We ran HSE06 hybrid DFT on Sr2BiZrO6 (P21/c) and found that its calculated band gap with spin-orbit coupling is 0.00 eV. We ran r2SCAN meta-GGA on Na3Sc2IrO6 (C2/m) and found that its energy of formation is -2.5 eV/atom. When MnWO4 (C2/c) is calculated with r2SCAN+U+rVV10, the electron density of states mass is 1.6 m_e, the effective density of conduction states at 300 K is 5.3e+19 per cm³, the distance to the next conduction band of its spin is 0.40 eV, the hole mass is 4.6 m_e, the hole density of states mass is 5.3 m_e and the effective density of valence states at 300 K is 3.1e+20 per cm³. When KYHg2F8 (Pmmm) is calculated with r2SCAN meta-GGA, the electron density of states mass is 0.56 m_e, the effective density of conduction states at 300 K is 1.1e+19 per cm³, the distance to the next conduction band is 1.74 eV, the hole mass is 12 m_e, the hole density of states mass is 15 m_e and the effective density of valence states at 300 K is 1.4e+21 per cm³. We ran r2SCAN+rVV10 on TmAlS3 (Ama2) and found that its mean electron mass is 0.64 m_e. When SrNi2GeP (I4mm) is calculated with r2SCAN meta-GGA, the field gradient Vzz (P) is 5.25 ×10²¹ V/m² and the field gradient's asymmetry (P) is 0.00. We ran r2SCAN+rVV10 on Cs3KIn2Cl6 (C2/m) and found that its energy of formation is -1.8 eV/atom. We ran r2SCAN meta-GGA on Pt5GeSb (P4/mmm) and found that its colour CIELAB (L*) is 82, its colour CIELAB (a*) is -1, its colour CIELAB (b*) is 1 and its colour CIELAB (C*) is 1. When La6PtO12 (R-3) is calculated with r2SCAN meta-GGA, the energy above hull is 51 meV/atom, the cohesive energy is 6.36 eV/atom, the density is 6.63 g/cm³ and the formation energy with spin-orbit coupling is -3.035 eV/atom. When Ta6O (C2/m) is calculated with r2SCAN meta-GGA (remark: metallic, and in good metals electrons carry most of the heat), the bulk over shear modulus is 2.71, the longitudinal sound speed is 4.63 km/s, the transverse sound speed is 2.30 km/s, the mean sound speed is 2.58 km/s, the Debye temperature is 303 K and the minimum lattice thermal conductivity is 0.80 W/(m K). We ran r2SCAN meta-GGA on SrRu2IrGa4 (R-3m) and found that its interband ε2 (3 eV) is 12 and its interband ε2 (5 eV) is 5.7. We ran r2SCAN+rVV10 on C20H18O8 (P-1) and found that its mean electron mass is 1.40 m_e.